Simulation summary

When the reaction Ru(tmm)(CO)3 → Ru(tmm)(CO)2* + CO (Ru(tmm)(CO)3 = tricarbonyl(trimethylenemethane)ruthenium) at a full inhibitor layer of 3-hexyne (bound by hexyne + H* → C6H11*; 2.7 per nm²), less one molecule per cell, on Mo native oxide, modeled as a-MoO₃ with 4.1 OH/nm² (1.46 nm² periodic slab model) is calculated with r2SCAN+rVV10 (remark: not checked against measurements; one patch of a glass that a learned potential made), the reaction energy (from the separated reactants to the adsorbed products) is 0.99 eV and the reaction energy (from the separated reactants to the separated products) is 0.95 eV. When Si₂H₆* dissociation to SiH₃SiH₂* + H* on the NiSi(111) surface exposing both Ni and Si is calculated with rev-vdW-DF2 (remark: not checked against measurements), the reaction energy (each species adsorbed separately) is -1.25 eV. We ran RPBE//r2SCAN+rVV10 on the etch step *Ru + *O → RuO(g) (the Ru is an adatom, and takes O from the terrace) on O-covered Ru(0001) (1.0 O atoms per nm² on the terrace) (in-plane supercell area: 1.01 nm2) (remark: not checked against measurements; its electronic state is in doubt) and found that its reaction energy (to the adsorbed products, before desorption) is 0.20 eV and its reaction energy (to the adsorbed product in its lowest form found) is -0.34 eV. We ran rev-vdW-DF2 on the reaction MoO₂Cl₂* + Al* → MoO₂Cl* + AlCl* on the Mo(110) surface (remark: this method puts whole depositions too far uphill) and found that its reaction energy (each species adsorbed separately) is -0.02 eV. When the etch step (*O)3SiF + HCl(g) → (*O)2SiClF + *OH (HCl breaking the Si-O back bond) on a-SiO₂ (1.4 free OH nm⁻²) (Si center, neighbors before reaction F (1.58 Å), O (1.63 Å), O (1.63 Å) and O (1.65 Å), scission of the 1.65 Å bond, 1.45 nm² cell) is calculated with HSE06-D3(BJ)//r2SCAN+rVV10 (remark: not checked against measurements; one patch of a glass that a learned potential made; one site of one small amorphous model; other bonds change too; the surface is metastable, as it has a lower form), the reaction energy (from the separated reactants to the product) is -1.34 eV. When the reaction Al(CH3CH(CH2)CH3)2F* → Al(CH3CH(CH2)CH3)F* + CH3CH(CH2)CH3* on Al/Ni-terminated NiAl(110) is calculated with RPBE//rev-vdW-DF2 (remark: this method puts whole depositions too far uphill), the reaction energy (each species adsorbed separately) is 0.07 eV. When the reaction [CH3O]* + HfCl4 → Cl* + [CH3O]HfCl3 at a full inhibitor layer of trimethoxy(propyl)silane (bound by Si(nPr)(OMe)3 → SiC5H13O2* + CH3O*; 1.7 per nm²) on bare TiN(100) slab (1.78 nm² periodic slab model) is calculated with optB88-vdW//r2SCAN+rVV10 (remark: not checked against measurements; in the adsorbed product the ligand only bridges to the surface), the reaction energy (from the separated reactants to the adsorbed products) is -1.72 eV. We ran rev-vdW-DF2 on *Ru(C₂H₅)F₄ → *RuF₄ + *C₂H₅ on the Al-terminated (100) facet of RuAl (remark: this method puts whole depositions too far uphill) and found that its reaction energy (each species adsorbed separately) is -0.22 eV. When the elementary step BH₂Cl* + * → BH₂* + Cl* on Ni(111) is calculated with RPBE//rev-vdW-DF2 (remark: not checked against measurements), the reaction energy (each species adsorbed separately) is -0.26 eV. We ran RPBE//rev-vdW-DF2 on the surface reaction SiFI(ads) → SiF(ads) + I(ads) on C49-TiSi₂(021) with Si termination (lattice parameters a < c < b) (remark: not checked against measurements) and found that its reaction energy (each species adsorbed separately) is -0.56 eV. When the elementary step *Al(N(CH₃)₂)(Me-amd) → *Al(N(CH₃)₂) + *Me-amd on the Al/Rh termination of RhAl(110) (Me-amd: N,N'-dimethylacetamidinate) is calculated with optB88-vdW//rev-vdW-DF2 (remark: this method puts whole depositions too far uphill), the reaction energy (each species adsorbed separately) is 0.68 eV. When the reaction Si-CH3 + NH3 → Si-NH2 + CH4 of one molecule with one Si-CH3 bond in hydrogenated amorphous SiC with 42 atomic percent hydrogen (simulated as Si₄₀C₄₄H₆₀) (for cleavage of one typical Si–C bond of length 1.88 Å, Si center bound to 4 C, departing C bound to 3 H and 1 Si, angles at C of 106°, 108° and 120° to the bond) is calculated with r2SCAN+rVV10 (remark: this method missed its lab check on reaction energies; the glass is a bond-switching model), the reaction energy (from the free gas and the empty glass, with the by-product removed to the gas, negative if favourable) is -0.75 eV.